r²SCAN+rVV10 gives In5As3Se3 in Pmm2 a volume per atom of 29.0 Å³ per atom.